Calculated properties

[r2SCAN+rVV10 shifted to the HSE06 gap] rhombohedral Ba2 Cl1 N1 [R3m, No. 160]: ordinary refractive index at 589 nm = 2.40, refractive index along the c axis at 589 nm = 2.37
[r2SCAN+rVV10 shifted to the HSE06 gap] monoclinic Ba1 Ca2 Cd1 Cl8 [P2/m, No. 10]: index of refraction at 589 nm for light polarized 29° from the c-axis = 1.72, refractive index at 589 nm in a direction 30° from the a axis = 1.73, refractive index n_b at 589 nm = 1.75
[r2SCAN+rVV10 shifted to the HSE06 gap] C32H32N2O4S4 [P-1]: index of refraction at 589 nm for light polarized 51° from the c-axis = 1.59, refractive index at 589 nm in a direction 38° from the a axis = 3.39, RI at 589 nm (vibration direction 40° from b) = 2.08
[r2SCAN+rVV10 shifted to the HSE06 gap] C16H21NO2 [P21]: refractive index along c* at a wavelength of 589 nm = 1.62, refractive index n_b at 589 nm = 1.69, index of refraction along a at a wavelength of 589 nm = 1.77
[r2SCAN+rVV10 shifted to the HSE06 gap] orthorhombic I3 O2 Rb7 [Cmmm, No. 65]: index of refraction along a at a wavelength of 589 nm = 1.81, refractive index n_b at 589 nm = 1.87, refractive index along the c axis at 589 nm = 1.80
[r2SCAN shifted to the HSE06 gap] tetragonal Cu1 F4 Fr1 [P4/mbm, No. 127]: ordinary refractive index at 589 nm = 1.90, refractive index along the c axis at 589 nm = 1.76
[r2SCAN+rVV10 shifted to the HSE06 gap] monoclinic O5 V2 [P21/c, No. 14]: refractive index n_b at 589 nm = 2.14, refractive index at 589 nm in a direction 45° from the a axis = 2.21, index of refraction at 589 nm for light polarized 21° from the c-axis = 2.30; vs experiment: O5 V2 (Pmmn): refractive index 2.42
[r2SCAN shifted to the HSE06 gap] monoclinic O6 Pm2 Pr1 Rb3 [C2/m, No. 12]: refractive index along c* at a wavelength of 589 nm = 1.83, index of refraction along a at a wavelength of 589 nm = 1.92, refractive index n_b at 589 nm = 1.92
[r2SCAN shifted to the HSE06 gap] Cu2(PO4)F [C2/c]: refractive index at 589 nm in a direction 57° from the a axis = 1.83, index of refraction at 589 nm for light polarized 27° from the c-axis = 1.85, refractive index n for 589 nm light polarised nearly perpendicular to (010) = 1.88
[r2SCAN shifted to the HSE06 gap] monoclinic P2 Pd1 [C2/c, No. 15]: refractive index n for 589 nm light polarised nearly normal to the b–c plane = 3.47, refractive index n_b at 589 nm = 4.46, index of refraction at 589 nm for light polarized 5° from the c-axis = 4.87
[r2SCAN shifted to the HSE06 gap] Mg2ZnN2 [I4/mmm]: ordinary refractive index at 589 nm = 2.55, refractive index along the c axis at 589 nm = 2.92
[r2SCAN shifted to the HSE06 gap] monoclinic Cu1 S2 Y1 [P21/c, No. 14]: refractive index n for 589 nm light polarised nearly normal to the b–c plane = 2.96, refractive index n_b at 589 nm = 3.10, index of refraction at 589 nm for light polarized 3° from the c-axis = 3.12
[r2SCAN shifted to the HSE06 gap] trigonal Ac1 Cs3 O8 Ta2 [P-3m1, No. 164]: ordinary refractive index at 589 nm = 1.77, refractive index along the c axis at 589 nm = 1.81
[r2SCAN+rVV10 shifted to the HSE06 gap] C16H24Mn2N2O10 [P-1]: RI at 589 nm (vibration direction 48° from b) = 1.58, refractive index at 589 nm in a direction 33° from the a axis = 1.59, index of refraction at 589 nm for light polarized 38° from the c-axis = 1.73
[r2SCAN+rVV10 shifted to the HSE06 gap] orthorhombic Cu1 La1 Se3 Sr1 [Pnma, No. 62]: index of refraction along a at a wavelength of 589 nm = 2.85, refractive index n_b at 589 nm = 2.83, refractive index along the c axis at 589 nm = 2.82
[r2SCAN+rVV10 shifted to the HSE06 gap] trigonal Br7 Nb3 S1 [P3m1, No. 156]: ordinary refractive index at 589 nm = 2.47, refractive index along the c axis at 589 nm = 3.28